## a-Si3N4 with an areal density of 4.3 per nm² for NH2 and 4.3 per nm² for NH, reaction NH2* + MeSO3H → O3SMe* + NH3 (MeSO3H = methanesulfonic acid), surface cell area 1.16 nm², p = 10 Pa
transition-state theory on ωB97M-V//r²SCAN+rVV10 results
remark: r2SCAN+rVV10 missed its lab check on sticking probabilities; its edge-sharing tetrahedra may be unusually reactive; one patch of a glass that a learned potential made; the slab has a lower form
log10 of the net rate per site in s⁻¹, ignoring competing reactions (150 °C): 4.4
log10 of the net rate per site in s⁻¹, ignoring competing reactions (250 °C): 3.9
log10 of the net rate per site in s⁻¹, ignoring competing reactions (350 °C): 3.2
log10 of the net rate per site in s⁻¹, ignoring competing reactions (450 °C): 2.7

## non-crystalline SiO2 with 4.1 surface OH groups per square nanometer, reaction OH* + OctSH → C8H17S* + H2O (OctSH = 1-octanethiol), surface cell area 2.90 nm², p = 10 Pa
transition-state theory on ωB97M-V//r²SCAN+rVV10 results
remark: r2SCAN+rVV10 missed its lab check on sticking probabilities; one patch of a glass that a learned potential made; the slab has a lower form
log10 of the net rate per site in s⁻¹, ignoring competing reactions (150 °C): -13.9
log10 of the net rate per site in s⁻¹, ignoring competing reactions (250 °C): -11.9
log10 of the net rate per site in s⁻¹, ignoring competing reactions (350 °C): -10.5
log10 of the net rate per site in s⁻¹, ignoring competing reactions (450 °C): -9.5

## non-crystalline Ta2O5 with 4.7 surface OH groups per square nanometer, reaction O-H* + MoCl5 → O-MoCl4* + HCl at a full inhibitor layer of acetylacetone (enol) (bound by Hacac + OH* → C5H7O2* + H2O; 3.1 per nm²), surface cell area 1.27 nm², p = 10 Pa
transition-state theory on HSE06-D3(BJ)//r²SCAN+rVV10 results
remark: not checked against measurements; one patch of a glass that a learned potential made; the slab has a lower form; with estimated vibrations
log10 of the net rate per site in s⁻¹, ignoring competing reactions (250 °C): -1.8
log10 of the net rate per site in s⁻¹, ignoring competing reactions (400 °C): -1.5
log10 of the net rate per site in s⁻¹, ignoring competing reactions (550 °C): -1.3

## non-crystalline Al2O3 with 7.2 surface OH groups per square nanometer, reaction [C2H3O2]* + AlMe3 → Me* + [C2H3O2]AlMe2* (AlMe3 = trimethylaluminium) at a full inhibitor layer of acetic acid (bound by AcOH + OH* → C2H3O2* + H2O; 5.4 per nm²), less one molecule per cell,, surface cell area 1.11 nm², p = 10 Pa
transition-state theory on r²SCAN+rVV10 results
remark: not checked against measurements; a chelated product may be lower; one patch of a glass that a learned potential made; other bonds change too; the product can fall back, so it assumes a further step that takes 1 s; the reference layer relaxed to a lower form; the slab has a lower form; with estimated vibrations
log10 of the net rate per site in s⁻¹, ignoring competing reactions (150 °C): -14.2
log10 of the net rate per site in s⁻¹, ignoring competing reactions (250 °C): -12.4
log10 of the net rate per site in s⁻¹, ignoring competing reactions (350 °C): -12.8

## clean Ru(0001), reaction HfCp(NMe2)3 → Hf(C5H5)(NMe2)2* + NMe2* (HfCp(NMe2)3 = (cyclopentadienyl)tris(dimethylamido)hafnium) at a full inhibitor layer of benzenethiol (bound by PhSH → C6H5* + S* + ½ H2; 1.9 per nm²), surface cell area 1.57 nm², p = 10 Pa
transition-state theory on r²SCAN+rVV10 results
remark: not checked against measurements; from a constrained structure, not a true saddle; the inhibitors move aside, over an unknown barrier; the product can fall back, so it assumes a further step that takes 1 s; with estimated vibrations
log10 of the net rate per site in s⁻¹, ignoring competing reactions (150 °C): -18.1
log10 of the net rate per site in s⁻¹, ignoring competing reactions (250 °C): -18.0
log10 of the net rate per site in s⁻¹, ignoring competing reactions (350 °C): -18.4

## clean W(110), reaction [C2H6N]* + AlMe2(OiPr) → Me* + [C2H6N]AlMe(OiPr) (AlMe2(OiPr) = isopropoxodimethylaluminium) at a full inhibitor layer of bis(dimethylamino)dimethylsilane (bound by SiMe2(NMe2)2 → SiC4H12N* + C2H6N*; 1.3 per nm²), surface cell area 1.48 nm², p = 10 Pa
transition-state theory on rev-vdW-DF2//r²SCAN+rVV10 results
remark: not checked against measurements; from a constrained structure, not a true saddle; the separated products may be too high; the top may be a constrained point on the way into the layer; with estimated vibrations
log10 of the net rate per site in s⁻¹, ignoring competing reactions (150 °C): -12.5
log10 of the net rate per site in s⁻¹, ignoring competing reactions (250 °C): -10.4
log10 of the net rate per site in s⁻¹, ignoring competing reactions (350 °C): -8.9

## clean Mo(110), reaction ZnEt2 → ZnEt* + Et* (ZnEt2 = diethylzinc) at a full inhibitor layer of (dimethylamino)trimethylsilane (bound by SiMe3(NMe2) → SiC5H14N* + ½ H2; 2.0 per nm²), surface cell area 1.54 nm², p = 10 Pa
transition-state theory on r²SCAN+rVV10 results
remark: not checked against measurements; a lower path may exist; from a constrained structure, not a true saddle; the inhibitors move aside, over an unknown barrier; the top may be a constrained point on the way into the layer; with estimated vibrations
log10 of the net rate per site in s⁻¹, ignoring competing reactions (150 °C): -0.1
log10 of the net rate per site in s⁻¹, ignoring competing reactions (250 °C): 1.0
log10 of the net rate per site in s⁻¹, ignoring competing reactions (350 °C): 0.7

## clean Co(0001), reaction Ru(EtCp)(NC4H4) → Ru(EtCp)* + NC4H4* (Ru(EtCp)(NC4H4) = (ethylcyclopentadienyl)(pyrrolyl)ruthenium), surface cell area 0.84 nm², p = 10 Pa
transition-state theory on rev-vdW-DF2//r²SCAN+rVV10 results
remark: this method missed its lab check on sticking probabilities; crowded by its periodic images; from a constrained structure, not a true saddle; the adsorbed molecule has a nearly broken bond; the product can fall back, so it assumes a further step that takes 1 s; with estimated vibrations
log10 of the net rate per site in s⁻¹, ignoring competing reactions (150 °C): -10.2
log10 of the net rate per site in s⁻¹, ignoring competing reactions (250 °C): -8.1
log10 of the net rate per site in s⁻¹, ignoring competing reactions (350 °C): -6.7
log10 of the net rate per site in s⁻¹, ignoring competing reactions (450 °C): -5.7

## TiN(111) capped by 1 ML O in the next-layer N positions, with one in three O bearing H, reaction O-H* + HfCp2Cl2 → O-Hf(C5H5)2Cl* + HCl (HfCp2Cl2 = dichlorobis(cyclopentadienyl)hafnium), surface cell area 0.93 nm², p = 10 Pa
transition-state theory on rev-vdW-DF2//r²SCAN+rVV10 results
remark: this method missed its lab check on sticking probabilities; a lower path may exist
log10 of the net rate per site in s⁻¹, ignoring competing reactions (150 °C): -9.5
log10 of the net rate per site in s⁻¹, ignoring competing reactions (250 °C): -8.2
log10 of the net rate per site in s⁻¹, ignoring competing reactions (350 °C): -7.3
log10 of the net rate per site in s⁻¹, ignoring competing reactions (450 °C): -6.7

## non-crystalline HfO2 with 6.7 surface OH groups per square nanometer, reaction Hf(NMe2)4 → HfC8H24N4(H)* (in which the surface's O-H bond parts, with what it took from the surface in brackets; Hf(NMe2)4 = tetrakis(dimethylamido)hafnium) at a full inhibitor layer of methanesulfonic acid (bound by MeSO3H + OH* → CH3SO3* + H2O; 4.2 per nm²), surface cell area 1.19 nm², p = 10 Pa
transition-state theory on optB88-vdW//r²SCAN+rVV10 results
remark: not checked against measurements; a product has no bond to the surface, and might desorb; one patch of a glass that a learned potential made; other bonds change too; the product can fall back, so it assumes a further step that takes 1 s; with estimated vibrations
log10 of the net rate per site in s⁻¹, ignoring competing reactions (150 °C): -13.8
log10 of the net rate per site in s⁻¹, ignoring competing reactions (250 °C): -14.0
log10 of the net rate per site in s⁻¹, ignoring competing reactions (350 °C): -15.1

## clean Cu(111), reaction 2 C6H5S* → (C6H5S)2 at a full inhibitor layer of benzenethiol (bound by PhSH → C6H5S* + ½ H2; 5.4 per nm²), 1.48 nm² surface unit cell
transition-state theory on rev-vdW-DF2//r²SCAN+rVV10 results
remark: r2SCAN+rVV10 missed its lab check on layers' densities and losses; from a constrained structure, not a true saddle; the loss may only thin the layer; with estimated vibrations
log10 of the net rate per site in s⁻¹, ignoring competing reactions (150 °C): -6.1
log10 of the net rate per site in s⁻¹, ignoring competing reactions (250 °C): -2.4
log10 of the net rate per site in s⁻¹, ignoring competing reactions (350 °C): 0.2
log10 of the net rate per site in s⁻¹, ignoring competing reactions (450 °C): 2.0

## non-crystalline TiO2 with 4.1 surface OH groups per square nanometer, reaction O-H* + RuO4 → O-RuO3(OH)*, surface cell area 1.46 nm², p = 10 Pa
transition-state theory on ωB97M-V//r²SCAN+rVV10 results
remark: r2SCAN+rVV10 missed its lab check on sticking probabilities; its electronic state is in doubt; one patch of a glass that a learned potential made; the product can fall back, so it assumes a further step that takes 1 s
log10 of the net rate per site in s⁻¹, ignoring competing reactions (150 °C): -19.2
log10 of the net rate per site in s⁻¹, ignoring competing reactions (250 °C): -18.2
log10 of the net rate per site in s⁻¹, ignoring competing reactions (350 °C): -17.5
log10 of the net rate per site in s⁻¹, ignoring competing reactions (450 °C): -16.9